Calculated properties

Q: What does CAM-B3LYP give for AgIn3P2Te2 [P-4m2]?
A: The computed band gap is 3.30 eV.